Calculated properties

With MACE-MPA-0 (machine-learned potential), we obtain for As1 Nb1 O10 Sb2 [No. 38] a volume of 16.2 Å³/atom.

Calculations on Nb substituting for Ti (6-fold site) in Ti3C2Ge [P63/mmc] (1 in 24) with LAK yield a density of states within about 0.4 eV of the Fermi level of 0.298 states/eV per atom.

Calculations on substitutional P on the O site (PO) in Ag1 Cs1 O1 [No. 139] (1 out of 12) with PBEsol yield a calculated widest gap near the Fermi level of 0.891 eV and a calculated gap between filled and empty levels of 0.487 eV.

Calculations on a nanosheet of Hf3 S1 Se7 Ti1 [No. 8] (1-layer) with PW91 yield a calculated band gap of 0.33 eV.